| formula | space group | system | theory | remark | result |
|---|---|---|---|---|---|
| cubic Si | Fd-3m, no. 227 | interstitial germanium atom at a 30° Shockley partial dislocation, Burgers vector 1/6⟨112⟩, line along ⟨110⟩, glide plane (111), core structure: glide set, with its core atoms paired along the line, one defect per 15.4 Å of line | DFT-r2SCAN | this method missed its lab check | binding energy to the dislocation (positive = attractive) for a mid-gap Fermi level, charge state 0 at the core and +2 in the bulk 1.75 eV; defect–dislocation binding energy for q = +1, positive for attraction 1.71 eV; defect–dislocation binding energy for q = 0, positive for attraction 1.81 eV |
| cubic SiC | F-43m, no. 216 | indium on the silicon sublattice at the C-core 90° Shockley partial dislocation, Burgers vector 1/6⟨112⟩, line along ⟨110⟩, glide plane (111), core structure: glide set, with the double-period reconstruction, one defect per 12.3 Å of line | DFT-r2SCAN | this method missed its lab check in Si | defect–dislocation binding energy for q = -1, positive for attraction 1.19 eV; defect–dislocation binding energy for q = 0, positive for attraction 1.34 eV |